Al2Ti in Cmmm, No. 65, Va_Ti, cell chosen so that a < b by PBEsol (remark: the same calculation in r2SCAN missed its lab check on diffusion in compounds; a lower path may exist) -> migration barrier (along c) 3.14 eV, activation energy of diffusion, formation plus migration (along c, stoichiometric crystal at 300 °C) 4.56 eV, migration barrier counted from the lowest metastable state on its path (along c) 2.20 eV
diffusion of the pair of substitutional Cu and a vacancy on N sites along the Σ5 (310)[001] symmetric tilt grain boundary in rock-salt TiN by PBEsol (remark: not checked against measurements) -> migration barrier (along [001]) 4.66 eV, migration barrier (along [1-30]) 3.61 eV, migration barrier in the easiest direction minus the bulk's 0.77 eV, migration barrier in the easiest direction minus the bulk's, plus the segregation energy -3.65 eV
Ta2C in P-3m1, No. 164, vacancy-mediated migration of Ag, substitutional on the Ta site, paired with V_Ta by HSE06 on r2SCAN geometries (remark: not checked against measurements; a hybrid on so coarse a k-mesh is unreliable in a metal; activation energies built on it missed their lab check) -> migration barrier (within the (001) plane) 3.88 eV
Al surface vacancy on Os2Al3-structured Ru2Al3(001) with Al termination, most stable bulk-truncated termination by RPBE (remark: the same calculation in r2SCAN missed its lab check on pure metals' adatoms; uses lower magnetic states in which it wasn't relaxed) -> migration barrier 1.33 eV, activation energy of diffusion, formation plus migration (stoichiometric crystal at 300 °C) 2.87 eV
Al3Sc in Pm-3m, Au migration by the vacancy mechanism, on Al's site, paired with a vacancy of Al by r2SCAN (remark: not checked against measurements; activation energies built on it missed their lab check) -> migration barrier (in all three dimensions) 1.10 eV, top of the highest hop in which the guest moves (above the lowest guest-vacancy pair) 1.10 eV
Cu in Fm-3m, Ti migration by the vacancy mechanism, path: the lowest for long-range travel, on Cu's site, paired with a vacancy of Cu by PBEsol -> migration barrier 0.73 eV
surface vacancy on fcc Al(111), bulk-truncated surface by RPBE (remark: the same calculation in r2SCAN missed its lab check on pure metals' adatoms) -> migration barrier 0.49 eV, activation energy of diffusion, formation plus migration 1.03 eV
monoclinic HfO2 in P21/c, No. 14, migration of the N interstitial, path: the lowest for long-range travel within one plane, charge +3 by PBEsol (remark: not checked against measurements) -> migration barrier 1.71 eV, migration volume (positive if pressure raises the barrier) 5.4 Å³, slope of the migration barrier with tensile biaxial strain in the (001) plane -79 meV/%, slope of the migration barrier with tensile strain under uniaxial stress along [100] -14 meV/%
RuAl in Pm-3m, No. 221, vacancy-mediated migration of Ta, substitutional on the Al site, paired with V_Al by r2SCAN (remark: not checked against measurements; activation energies built on it missed their lab check) -> migration barrier (in all three dimensions) 4.33 eV, top of the highest hop in which the guest moves (above the lowest guest-vacancy pair) 4.33 eV
AlN, migration of the S interstitial, path: the lowest for long-range travel, charge 0 by HSE06 (remark: not checked against measurements) -> migration barrier 1.38 eV, migration volume (positive if pressure raises the barrier) 0.6 Å³, slope of the migration barrier with tensile biaxial strain in the (001) plane -59 meV/%, slope of the migration barrier with tensile strain under uniaxial stress along [100] (minimum over orientations) -66 meV/%, slope of the migration barrier with tensile strain under uniaxial stress along [100] (maximum over orientations) 70 meV/%
4H-SiC, migration of the Ta interstitial, path: the lowest for long-range travel within one plane, charge 0 by HSE06 (remark: not checked against measurements) -> migration barrier 1.99 eV
Al3Ir in P63/mmc, Al vacancy by r2SCAN (remark: this method missed its lab check on diffusion in compounds; the crystal distorts easily, so it may depend on the cell) -> migration barrier (in the basal plane) 0.03 eV, migration barrier (along c) 0.67 eV